With PBEsol ΔSCF on r2SCAN+rVV10 geometries, we obtain for a Cl atom (bonded to In of the surface; accepting an H bond from O) of reacted HCl (split into Cl (on In) and H (on O)) on a-InGaZnO4 with OH coverage of 6.9 nm⁻² (surface concentration Γ = 0.86 nm⁻²) (remark: its lab check passed, but had no case like this; one small patch, and a learned potential made the glass; the surface is metastable, as it has a lower form; other products may be lower) a Cl 2p3/2 binding energy (referenced to the vacuum level of the adsorbate-free surface, calibrated to one measured line) of 203.47 eV.